Relaxed structures from a DFT study of these cases:
- an O vacancy with added NH near the interface of SiO2 on the polar faces of GaN
- an O vacancy near the interface of SiO2 on the polar faces of GaN

They can include metastable forms and reference structures, such as a clean host or a free molecule. Learned potentials proposed many of the starting structures, and made any amorphous part.

A periodic cell (Ga79H7N76O72Si33, charge +1, net moment 1 μB), relaxed in r2SCAN:
267
Lattice="11.4786 0 0 -0.4415 11.4701 0 0.483 -0.349 25.1699" pbc="T T T"
N 2.31 8.844 0.441
N 8.466 7.194 0.511
N 4.6 11.109 0.614
N 9.388 4.176 0.708
N 3.228 5.726 0.722
N 0.125 6.475 0.723
N 5.416 8.003 0.693
N 6.255 4.873 0.753
N 10.715 9.557 0.834
N 1.894 0.457 0.85
N 10.319 1.182 0.917
N 7.204 1.918 0.909
N 1.014 3.461 0.858
N 7.726 10.348 0.857
N 4.115 2.715 0.975
Ga 4.078 9.341 1.218
Ga 8.021 5.425 1.269
Ga 1.887 7.057 1.266
Ga 10.259 7.729 1.254
Ga 7.204 8.54 1.326
Ga 1.035 10.084 1.318
Ga 6.763 0.106 1.395
Ga 3.722 0.876 1.354
Ga 8.983 2.425 1.444
Ga 2.767 3.989 1.441
Ga 11.128 4.733 1.367
Ga 5.003 6.194 1.373
Ga 0.569 1.696 1.506
Ga 5.885 3.178 1.53
Ga 9.46 10.883 1.501
N 4.093 9.306 3.224
N 3.679 0.879 3.34
N 11.149 4.71 3.331
N 8.064 5.479 3.265
N 4.989 6.241 3.318
N 1.901 7.034 3.255
N 10.255 7.764 3.251
N 7.193 8.523 3.287
N 1.023 10.06 3.289
N 6.756 0.109 3.361
N 0.584 1.665 3.431
N 8.957 2.424 3.401
N 5.872 3.177 3.448
N 2.768 3.964 3.378
N 9.421 10.833 3.43
Ga 3.218 5.758 3.948
Ga 0.124 6.509 3.903
Ga 8.51 7.244 3.932
Ga 5.413 8.035 3.916
Ga 2.35 8.803 3.929
Ga 1.913 0.365 3.97
Ga 10.291 1.157 4.032
Ga 7.197 1.89 4.018
Ga 4.087 2.667 4.003
Ga 1.002 3.46 4.004
Ga 9.378 4.224 3.972
Ga 6.319 4.984 3.981
Ga 10.745 9.528 3.95
Ga 7.64 10.301 3.975
Ga 4.543 11.066 3.957
N 1.893 0.365 5.935
N 0.999 3.438 5.944
N 9.373 4.215 5.934
N 6.307 4.983 5.935
N 3.229 5.743 5.9
N 0.129 6.501 5.884
N 8.509 7.249 5.902
N 5.421 8.027 5.895
N 2.351 8.808 5.9
N 10.747 9.539 5.919
N 7.639 10.302 5.946
N 4.542 11.069 5.928
N 10.289 1.14 5.99
N 7.186 1.901 5.963
N 4.082 2.674 5.96
Ga 11.151 4.711 6.533
Ga 1.908 7.017 6.504
Ga 10.271 7.764 6.529
Ga 7.185 8.512 6.549
Ga 6.748 0.114 6.556
Ga 3.653 0.875 6.555
Ga 0.592 1.651 6.582
Ga 8.951 2.424 6.565
Ga 5.862 3.198 6.557
Ga 2.755 3.974 6.556
Ga 8.056 5.483 6.594
Ga 4.983 6.248 6.569
Ga 4.114 9.29 6.569
Ga 1.022 10.061 6.571
Ga 9.418 10.803 6.557
N 1.931 7.019 8.44
N 6.749 0.123 8.519
N 3.643 0.879 8.514
N 8.947 2.408 8.517
N 5.853 3.202 8.512
N 2.724 3.983 8.502
N 11.143 4.689 8.482
N 4.987 6.238 8.542
N 10.261 7.765 8.495
N 7.189 8.504 8.516
N 9.43 10.786 8.545
N 0.598 1.64 8.558
N 8.037 5.474 8.568
N 4.128 9.288 8.557
N 1.022 10.068 8.563
Ga 0.163 6.49 9.001
Ga 10.288 1.14 9.089
Ga 7.168 1.926 9.137
Ga 4.057 2.705 9.065
Ga 9.381 4.197 9.141
Ga 2.339 8.765 9.141
Ga 7.622 10.292 9.094
Ga 4.537 11.107 9.124
Ga 1.914 0.377 9.236
Ga 0.984 3.443 9.185
Ga 6.266 4.957 9.246
Ga 3.214 5.744 9.181
Ga 8.51 7.25 9.199
Ga 5.455 7.989 9.199
Ga 10.764 9.497 9.172
N 0.22 6.503 10.868
N 3.998 2.739 10.953
N 7.646 10.295 11.041
N 10.268 1.096 11.05
N 7.143 1.937 11.091
N 9.367 4.175 11.086
N 3.221 5.745 11.112
N 2.373 8.774 11.104
N 4.533 11.123 11.127
N 0.909 3.428 11.198
N 8.507 7.242 11.184
N 5.475 8.011 11.23
N 1.946 0.391 11.274
N 6.219 4.933 11.268
N 10.791 9.459 11.295
Ga 9.419 10.76 11.438
Ga 4.132 9.308 11.48
Ga 11.11 4.827 11.614
Ga 6.784 0.141 11.674
Ga 3.756 1.031 11.742
Ga 8.921 2.401 11.698
Ga 5.726 3.101 11.744
Ga 10.344 7.552 11.695
Ga 0.517 1.617 11.787
Ga 2.728 3.981 11.797
Ga 8.019 5.418 11.785
Ga 1.886 6.971 11.792
Ga 7.245 8.564 11.884
Ga 1.129 10.021 11.898
Ga 4.907 6.238 11.969
O 10.631 6.047 13.066
O 4.892 2.068 13.229
H 2.704 3.896 13.323
H 1.636 6.958 13.296
O 6.787 -0.038 13.438
O 9.023 2.111 13.487
N 11.431 0.866 13.565
O 8.194 5.297 13.578
O 7.447 8.995 13.653
O 1.449 9.95 13.698
O 4.78 6.396 13.789
H 0.6 0.188 13.994
Si 9.601 5.624 14.269
Si 9.84 1.101 14.396
Si 7.165 10.422 14.372
O 8.662 11.146 14.637
Si 4.967 2.472 14.83
O 3.105 8.105 14.838
O 6.061 3.689 14.889
Si 2.413 9.56 14.946
O 3.638 10.641 14.942
O 10.164 4.341 15.049
Si 3.892 6.707 15.106
O 3.508 2.949 15.349
O 2.783 5.514 15.308
O 9.602 6.909 15.254
O 10.448 1.792 15.718
O 6.212 10.338 15.692
O 5.451 1.245 15.753
O 0.975 3.509 15.768
Si 2.494 4.059 15.96
O 7.347 5.939 16.009
Si 4.809 11.118 15.976
Si 10.881 3.338 16.082
Si 6.771 4.404 16.168
O 1.582 9.659 16.313
Si 8.512 7.023 16.436
O 4.731 6.863 16.522
O 7.913 3.409 16.73
O 8.222 8.609 16.666
O 10.548 9.931 16.851
O 5.611 4.54 17.295
O 2.655 4.178 17.536
Si 0.533 9.629 17.524
Si 9.071 9.723 17.506
O 4.3 10.814 17.477
O 10.335 3.535 17.602
O 8.18 11.066 17.68
Si 5.246 6.032 17.847
O 9.095 6.517 17.858
Si 8.782 3.32 18.111
O 0.554 8.178 18.264
O 0.945 10.809 18.569
O 6.579 6.559 18.654
O 8.559 1.909 18.842
O 4.06 5.907 18.928
Si 4.916 -0.161 19.018
Si 8.046 0.386 18.999
Si 2.771 4.918 18.951
O 9.432 9.272 19.023
O 6.458 0.294 19.142
O 8.265 4.461 19.142
Si 8.095 6.075 19.066
O 1.466 5.83 19.243
O 4.025 1.177 19.261
Si 0.992 7.339 19.592
O 2.978 3.697 19.967
O 4.058 10.063 19.994
Si 1.241 -0.09 20.091
O 2.251 8.113 20.237
O 1.681 1.457 20.264
Si 3.174 2.129 20.28
O 8.2 11.158 20.341
O 8.566 6.74 20.447
Si 9.472 10.171 20.385
O 10.746 11.151 20.528
O 11.213 7.193 20.623
Si 2.901 9.415 20.949
O 1.751 10.546 21.09
Si 9.764 7.426 21.298
O 9.492 9.013 21.498
O 4.002 2.192 21.662
O 5.364 0.025 22.336
O 3.268 8.933 22.464
Si 4.852 1.465 22.809
O 9.664 6.766 22.801
O 5.739 8.948 23.416
O 4.934 4.457 23.511
O 11.066 4.591 23.544
O 1.147 7.631 23.499
O 6.065 2.222 23.586
O 9.787 2.219 23.624
O 8.377 4.416 23.642
O 2.337 5.019 23.566
O 1.127 1.176 23.733
O 6.979 6.548 23.654
O 7.8 -0.258 23.813
O 4.28 6.898 23.804
O 8.324 8.622 23.843
Si 2.31 8.689 23.773
O 9.924 10.638 23.842
Ga 5.612 10.688 23.785
O 3.707 1.026 23.945
Ga 0.778 5.886 23.927
Si 8.536 7.034 23.936
O 1.653 10.184 23.879
Ga 6.617 3.991 23.969
Ga 10.863 0.882 24.109
Si 9.803 3.759 24.05
Si 3.786 5.366 24.092
Si 5.742 7.544 24.089
Si 2.321 0.267 24.255
Si 8.455 10.156 24.253
H 1.507 3.058 25.003
H 11.141 9.333 24.988
H 7.657 1.536 25.053
H 4.678 2.39 25.129

A periodic cell (Ga79H7N76O72Si33, charge +1, net moment 1 μB), relaxed in r2SCAN:
267
Lattice="11.4786 0 0 -0.4415 11.4701 0 0.483 -0.349 25.1699" pbc="T T T"
N 2.292 8.848 0.434
N 8.449 7.203 0.512
N 4.584 11.113 0.595
N 9.373 4.182 0.693
N 6.242 4.881 0.741
N 3.215 5.732 0.708
N 0.109 6.478 0.71
N 5.402 8.013 0.679
N 1.877 0.459 0.843
N 1.001 3.466 0.843
N 10.699 9.561 0.821
N 7.711 10.355 0.838
N 10.306 1.188 0.902
N 7.189 1.925 0.892
N 4.101 2.721 0.963
Ga 10.245 7.733 1.248
Ga 4.064 9.347 1.211
Ga 3.708 0.881 1.342
Ga 8.007 5.43 1.264
Ga 1.872 7.058 1.258
Ga 7.188 8.549 1.322
Ga 1.017 10.088 1.315
Ga 6.748 0.113 1.379
Ga 8.968 2.431 1.43
Ga 2.754 3.995 1.429
Ga 11.113 4.736 1.355
Ga 4.99 6.202 1.363
Ga 0.555 1.703 1.496
Ga 5.872 3.185 1.519
Ga 9.445 10.888 1.487
N 1.89 7.039 3.242
N 10.243 7.768 3.239
N 4.084 9.312 3.213
N 6.744 0.115 3.341
N 3.67 0.884 3.326
N 11.137 4.716 3.315
N 8.052 5.488 3.254
N 4.979 6.25 3.306
N 7.182 8.53 3.275
N 1.012 10.063 3.277
N 0.574 1.672 3.417
N 8.944 2.432 3.384
N 5.861 3.185 3.434
N 2.758 3.972 3.363
N 9.41 10.839 3.411
Ga 3.209 5.764 3.938
Ga 0.112 6.515 3.894
Ga 8.499 7.253 3.927
Ga 5.406 8.042 3.912
Ga 2.341 8.807 3.917
Ga 10.732 9.532 3.937
Ga 4.536 11.073 3.949
Ga 1.903 0.371 3.955
Ga 10.279 1.163 4.016
Ga 7.184 1.895 4.002
Ga 4.075 2.674 3.991
Ga 0.991 3.469 3.989
Ga 9.367 4.232 3.958
Ga 6.308 4.991 3.972
Ga 7.628 10.309 3.961
N 1.888 0.369 5.914
N 7.171 1.904 5.944
N 4.072 2.683 5.947
N 0.991 3.45 5.924
N 9.366 4.229 5.914
N 6.3 4.99 5.923
N 3.224 5.749 5.888
N 0.122 6.507 5.872
N 8.5 7.261 5.894
N 5.422 8.034 5.889
N 2.345 8.812 5.883
N 10.739 9.541 5.894
N 7.632 10.309 5.92
N 4.541 11.076 5.919
N 10.278 1.149 5.967
Ga 3.647 0.882 6.537
Ga 8.936 2.437 6.536
Ga 5.854 3.204 6.543
Ga 2.744 3.982 6.545
Ga 11.142 4.717 6.524
Ga 1.901 7.021 6.491
Ga 10.265 7.773 6.524
Ga 9.409 10.805 6.536
Ga 6.754 0.115 6.552
Ga 0.585 1.661 6.551
Ga 8.049 5.494 6.583
Ga 4.979 6.256 6.561
Ga 7.185 8.532 6.556
Ga 4.108 9.293 6.553
Ga 1.009 10.063 6.55
N 1.928 7.022 8.425
N 6.768 0.118 8.515
N 3.641 0.885 8.498
N 0.594 1.652 8.515
N 8.923 2.431 8.476
N 5.845 3.21 8.497
N 2.714 3.993 8.493
N 11.138 4.693 8.473
N 4.986 6.249 8.533
N 10.261 7.77 8.483
N 7.199 8.537 8.528
N 4.126 9.289 8.538
N 1.011 10.065 8.532
N 9.433 10.791 8.496
N 8.03 5.488 8.553
Ga 10.268 1.148 9.018
Ga 4.05 2.718 9.042
Ga 0.159 6.496 8.99
Ga 7.16 1.927 9.121
Ga 9.371 4.204 9.127
Ga 2.33 8.773 9.114
Ga 4.55 11.107 9.083
Ga 1.891 0.374 9.178
Ga 0.973 3.438 9.18
Ga 6.266 4.964 9.232
Ga 3.212 5.752 9.171
Ga 8.51 7.262 9.187
Ga 5.466 8.001 9.185
Ga 10.744 9.515 9.182
Ga 7.672 10.319 9.159
N 10.214 1.176 10.915
N 3.988 2.747 10.94
N 0.231 6.493 10.861
N 7.116 1.935 11.074
N 9.353 4.198 11.074
N 3.226 5.747 11.106
N 2.374 8.779 11.076
N 7.734 10.347 11.114
N 4.539 11.125 11.08
N 1.914 0.376 11.226
N 0.903 3.409 11.208
N 8.509 7.253 11.172
N 5.493 8.028 11.22
N 10.795 9.451 11.227
N 6.218 4.936 11.256
Ga 4.135 9.312 11.43
Ga 3.715 1.006 11.581
Ga 11.107 4.82 11.604
Ga 6.794 0.142 11.687
Ga 0.441 1.564 11.74
Ga 8.902 2.413 11.657
Ga 5.721 3.102 11.728
Ga 10.351 7.567 11.65
Ga 9.535 10.864 11.684
Ga 2.713 3.979 11.791
Ga 8.016 5.439 11.775
Ga 1.893 6.981 11.769
Ga 1.094 10.016 11.848
Ga 4.919 6.249 11.944
Ga 7.276 8.599 11.878
N 10.937 0.416 13.136
O 10.647 6.044 13.06
O 4.938 2.105 13.236
H 2.725 3.923 13.319
H 1.689 6.996 13.289
O 8.875 2.047 13.447
O 6.147 11.271 13.433
O 8.188 5.343 13.572
O 1.53 9.876 13.647
O 7.438 8.949 13.68
O 4.81 6.392 13.78
Si 9.745 1.006 14.302
Si 9.612 5.615 14.251
Si 7.066 10.357 14.382
Si 5.004 2.512 14.81
O 8.43 11.186 14.798
H 3.433 0.1 14.852
O 6.104 3.697 14.919
O 3.267 8.154 14.926
O 10.146 4.298 15.002
Si 2.297 9.411 14.952
Si 3.976 6.676 15.123
O 3.458 10.751 15.08
O 2.82 5.529 15.317
O 9.64 6.876 15.277
O 3.536 2.944 15.351
O 10.519 1.729 15.525
O 5.429 1.237 15.744
O 0.994 3.506 15.688
O 6.065 10.208 15.692
Si 2.498 4.059 15.933
Si 10.895 3.252 15.969
O 7.406 5.872 16.061
Si 4.845 11.151 16.097
Si 6.824 4.351 16.217
O 1.476 9.523 16.3
O 4.812 6.795 16.539
Si 8.549 6.985 16.455
O 7.937 3.31 16.743
O 8.184 8.56 16.665
O 10.48 9.919 16.886
O 5.659 4.469 17.344
O 10.385 3.409 17.516
O 2.643 4.157 17.514
Si 8.996 9.686 17.519
Si 0.456 9.596 17.551
O 4.286 10.834 17.551
O 8.074 11.005 17.714
Si 5.294 5.964 17.88
O 9.144 6.52 17.885
Si 8.855 3.242 18.091
O 0.492 8.171 18.322
O 0.945 10.802 18.529
O 6.623 6.481 18.696
O 8.619 1.854 18.868
Si 2.764 4.897 18.93
O 4.074 5.861 18.925
Si 8.035 0.361 19.048
O 9.357 9.222 19.032
Si 4.909 -0.148 19.11
O 8.371 4.41 19.111
Si 8.157 6.021 19.08
O 6.441 0.337 19.201
O 1.469 5.823 19.209
O 3.993 1.17 19.306
Si 0.991 7.312 19.617
O 2.93 3.681 19.957
O 4.064 10.046 20.034
Si 1.218 -0.114 20.063
O 2.267 8.085 20.23
O 1.641 1.435 20.263
Si 3.125 2.125 20.309
Si 9.448 10.121 20.39
O 8.173 11.109 20.381
O 8.608 6.668 20.475
O 10.72 11.109 20.47
O 11.244 7.138 20.674
Si 2.885 9.391 20.962
O 1.723 10.513 21.056
Si 9.787 7.379 21.33
O 9.518 8.97 21.502
O 3.947 2.203 21.688
O 5.345 0.04 22.319
O 3.247 8.93 22.476
Si 4.828 1.473 22.814
O 9.672 6.753 22.839
O 5.728 8.951 23.39
O 4.922 4.466 23.493
O 11.062 4.576 23.529
O 2.326 5.029 23.548
O 1.125 7.632 23.494
O 6.045 2.23 23.578
O 9.771 2.219 23.608
O 8.363 4.412 23.623
O 6.971 6.554 23.648
O 1.116 1.177 23.716
O 7.781 -0.256 23.791
O 4.27 6.904 23.792
O 8.314 8.628 23.825
Si 2.284 8.689 23.785
O 9.905 10.647 23.817
Ga 5.595 10.69 23.769
O 3.695 1.015 23.949
Ga 0.761 5.884 23.921
Si 8.523 7.042 23.946
O 1.629 10.187 23.867
Si 9.788 3.759 24.037
Ga 6.604 4.002 23.963
Ga 10.851 0.887 24.099
Si 3.775 5.373 24.08
Si 5.731 7.552 24.077
Si 8.439 10.163 24.238
Si 2.302 0.266 24.253
H 7.642 1.545 25.036
H 1.493 3.063 24.989
H 11.128 9.333 24.974
H 4.668 2.399 25.119

A periodic cell (Ga79H7N76O72Si33, charge +1, net moment 1 μB), relaxed in r2SCAN:
267
Lattice="11.4786 0 0 -0.4415 11.4701 0 0.483 -0.349 25.1699" pbc="T T T"
N 2.308 8.848 0.442
N 8.462 7.202 0.517
N 4.598 11.116 0.611
N 9.387 4.183 0.706
N 3.227 5.734 0.724
N 0.123 6.481 0.724
N 5.413 8.013 0.693
N 6.254 4.882 0.753
N 10.715 9.564 0.832
N 1.894 0.464 0.851
N 10.319 1.188 0.912
N 7.203 1.927 0.904
N 1.014 3.469 0.855
N 7.725 10.357 0.854
N 4.115 2.723 0.973
Ga 4.077 9.35 1.222
Ga 8.02 5.431 1.272
Ga 1.886 7.063 1.27
Ga 10.258 7.736 1.258
Ga 7.201 8.549 1.329
Ga 1.035 10.091 1.32
Ga 6.762 0.115 1.391
Ga 3.723 0.884 1.356
Ga 8.983 2.432 1.441
Ga 2.768 3.997 1.441
Ga 11.127 4.74 1.367
Ga 5.002 6.203 1.376
Ga 0.569 1.704 1.504
Ga 5.885 3.187 1.53
Ga 9.46 10.89 1.5
N 4.097 9.316 3.227
N 3.684 0.889 3.341
N 11.152 4.721 3.329
N 8.066 5.492 3.265
N 4.992 6.254 3.32
N 1.904 7.045 3.257
N 10.257 7.774 3.252
N 7.195 8.534 3.285
N 1.028 10.069 3.287
N 6.758 0.12 3.355
N 0.589 1.675 3.428
N 8.959 2.435 3.397
N 5.875 3.188 3.446
N 2.771 3.976 3.377
N 9.425 10.843 3.426
Ga 0.126 6.52 3.906
Ga 8.512 7.257 3.936
Ga 5.419 8.047 3.923
Ga 2.354 8.814 3.931
Ga 10.749 9.537 3.949
Ga 1.917 0.375 3.968
Ga 10.294 1.168 4.028
Ga 7.199 1.899 4.015
Ga 4.09 2.679 4.003
Ga 1.006 3.472 4
Ga 9.381 4.236 3.969
Ga 6.322 4.995 3.982
Ga 3.221 5.769 3.95
Ga 7.642 10.312 3.971
Ga 4.55 11.077 3.961
N 1.902 0.375 5.93
N 1.006 3.454 5.937
N 9.38 4.234 5.928
N 6.313 4.997 5.934
N 3.236 5.758 5.903
N 0.137 6.513 5.886
N 8.513 7.267 5.905
N 5.433 8.043 5.903
N 2.36 8.822 5.902
N 10.757 9.55 5.912
N 7.646 10.315 5.933
N 4.555 11.082 5.933
N 10.295 1.156 5.981
N 7.187 1.91 5.958
N 4.087 2.69 5.958
Ga 3.663 0.889 6.549
Ga 11.157 4.723 6.534
Ga 1.916 7.032 6.508
Ga 10.278 7.778 6.532
Ga 9.423 10.813 6.546
Ga 6.767 0.121 6.566
Ga 0.601 1.666 6.568
Ga 8.953 2.442 6.55
Ga 5.869 3.211 6.554
Ga 2.759 3.989 6.556
Ga 8.062 5.5 6.592
Ga 4.992 6.264 6.57
Ga 7.198 8.538 6.565
Ga 4.122 9.303 6.572
Ga 1.027 10.073 6.573
N 1.941 7.039 8.447
N 6.78 0.127 8.529
N 3.659 0.896 8.506
N 0.614 1.658 8.538
N 8.943 2.433 8.494
N 5.859 3.218 8.507
N 2.727 4.002 8.504
N 11.153 4.701 8.484
N 4.998 6.26 8.543
N 10.273 7.777 8.492
N 7.211 8.544 8.537
N 9.446 10.801 8.509
N 8.044 5.494 8.563
N 4.139 9.303 8.563
N 1.031 10.08 8.57
Ga 10.289 1.152 9.037
Ga 0.171 6.504 9
Ga 7.174 1.936 9.132
Ga 4.064 2.724 9.057
Ga 9.386 4.211 9.136
Ga 2.353 8.783 9.143
Ga 4.561 11.126 9.114
Ga 1.926 0.397 9.209
Ga 0.989 3.45 9.195
Ga 6.276 4.973 9.239
Ga 3.225 5.761 9.18
Ga 8.52 7.269 9.195
Ga 5.478 8.01 9.2
Ga 10.751 9.521 9.181
Ga 7.682 10.326 9.166
N 10.237 1.183 10.946
N 3.999 2.759 10.944
N 0.24 6.502 10.87
N 7.129 1.949 11.085
N 9.366 4.205 11.081
N 3.233 5.764 11.112
N 2.4 8.799 11.141
N 7.749 10.351 11.119
N 4.555 11.149 11.102
N 0.916 3.42 11.224
N 8.518 7.261 11.179
N 5.505 8.036 11.232
N 10.801 9.456 11.236
N 1.958 0.403 11.278
N 6.222 4.951 11.263
Ga 4.175 9.34 11.465
Ga 11.117 4.826 11.617
Ga 6.816 0.152 11.699
Ga 3.777 1.047 11.722
Ga 8.911 2.427 11.673
Ga 5.728 3.118 11.726
Ga 10.355 7.562 11.662
Ga 9.535 10.868 11.696
Ga 0.465 1.58 11.771
Ga 2.732 3.991 11.798
Ga 8.023 5.445 11.775
Ga 1.897 6.975 11.793
Ga 1.096 10.042 11.77
Ga 7.287 8.605 11.894
Ga 4.922 6.261 11.959
O 10.636 6.047 13.066
N 10.959 0.402 13.157
O 4.883 2.045 13.209
H 2.756 3.935 13.323
H 1.649 6.974 13.3
O 6.184 11.279 13.437
O 8.874 2.036 13.452
O 8.181 5.316 13.568
O 7.44 8.941 13.691
O 4.765 6.418 13.787
O 1.302 9.824 13.79
H 0.498 10.204 14.183
Si 9.739 0.993 14.307
Si 9.599 5.599 14.254
Si 7.062 10.348 14.408
Si 4.95 2.438 14.808
O 8.456 11.155 14.79
O 6.038 3.658 14.874
O 3.076 8.058 14.917
O 3.529 10.634 14.947
O 10.139 4.278 14.99
Si 3.903 6.65 15.125
Si 2.412 9.486 15.083
O 3.494 2.898 15.343
O 2.793 5.467 15.314
O 9.609 6.857 15.277
O 10.498 1.709 15.54
O 5.429 1.2 15.726
O 0.962 3.474 15.708
O 6.072 10.216 15.705
Si 2.473 4.005 15.946
Si 10.865 3.235 15.981
O 7.345 5.872 16.023
Si 4.739 11.092 15.98
Si 6.76 4.342 16.163
Si 8.5 6.966 16.441
O 1.493 9.641 16.358
O 4.739 6.807 16.537
O 7.887 3.325 16.705
O 8.17 8.546 16.666
O 10.478 9.891 16.833
O 5.596 4.47 17.291
O 10.325 3.402 17.513
O 2.612 4.118 17.526
Si 8.996 9.681 17.494
O 4.192 10.812 17.471
Si 0.431 9.611 17.577
O 8.077 10.997 17.677
Si 5.24 5.956 17.86
O 9.09 6.485 17.868
Si 8.785 3.233 18.066
O 0.497 8.16 18.293
O 0.837 10.808 18.591
O 6.572 6.466 18.674
O 8.537 1.841 18.827
Si 2.725 4.872 18.935
O 4.034 5.837 18.92
Si 4.838 -0.167 19.015
Si 7.975 0.338 18.992
O 9.404 9.256 19.01
O 6.382 0.286 19.12
O 8.301 4.388 19.102
Si 8.101 5.999 19.065
O 1.431 5.804 19.207
O 3.944 1.165 19.26
Si 0.963 7.301 19.602
O 2.89 3.666 19.974
O 3.991 10.056 19.99
Si 1.16 -0.117 20.13
O 2.239 8.063 20.229
O 1.628 1.417 20.328
Si 3.114 2.106 20.303
O 8.111 11.095 20.334
Si 9.405 10.136 20.386
O 8.565 6.654 20.454
O 11.199 7.156 20.645
O 10.661 11.137 20.562
Si 2.853 9.38 20.948
O 1.665 10.471 21.087
Si 9.74 7.379 21.304
O 9.437 8.964 21.48
O 3.982 2.187 21.658
O 5.353 0.027 22.333
O 3.249 8.917 22.457
Si 4.844 1.47 22.806
O 9.651 6.752 22.816
O 5.728 8.952 23.41
O 4.928 4.462 23.511
O 11.065 4.592 23.541
O 1.134 7.637 23.507
O 6.06 2.229 23.572
O 9.787 2.222 23.622
O 8.372 4.413 23.64
O 2.333 5.027 23.566
O 1.125 1.174 23.728
O 6.972 6.552 23.659
O 7.795 -0.256 23.806
O 4.275 6.903 23.805
O 8.318 8.625 23.845
Si 2.304 8.689 23.781
O 9.918 10.64 23.831
Ga 5.607 10.693 23.782
O 3.704 1.036 23.946
Ga 0.772 5.89 23.933
Si 8.527 7.038 23.948
O 1.663 10.19 23.879
Si 9.8 3.762 24.05
Ga 6.612 3.997 23.97
Ga 10.861 0.884 24.106
Si 3.782 5.372 24.095
Si 5.736 7.552 24.091
Si 2.321 0.272 24.259
Si 8.451 10.161 24.252
H 7.656 1.545 25.047
H 1.508 3.068 25.001
H 11.141 9.336 24.985
H 4.677 2.397 25.127
